Calculated properties

According to GFN1-xTB (tight binding), PbSi5C4Ge2 (Pmm2) has a lowest zone-center optical phonon frequency (negative if imaginary) of 66.80 cm^-1.
At the GFN1-xTB (tight binding) level, HfSi5C6 (P3m1, trigonal) shows an elastic constant C11 of 344.2 GPa, an elastic constant C12 of 110.5 GPa, an elastic constant C13 of 78.87 GPa, an elastic constant C33 of 358.0 GPa and an elastic constant C44 of -2.94 GPa.
At the DFT (PBEsol) level, TiBiSc2O6 (R3, rhombohedral) shows a ρ of 5.992 g/cm^3, an average distance from each atom to its closest neighbor of 2.039 Å, an a of 5.450 Å and an average nearest-neighbor distance at the 6-coordinate Sc site of 2.128 Å.
According to DFT (r2SCAN), MnTe (I-4m2, tetragonal) (pressurized to 6 GPa) has a calculated bandgap energy of 1.35 eV. Measurements on MnTe (P63/mmc) at ambient pressure find a band gap of 1.3 eV (approximate).